DFT-PBEsol predicts that Ga$_4$P$_2$AsSb (P3m1, No. 156) ((0001) plane strained biaxially by +1.5%) has a V/N of 23.3 A^3/atom.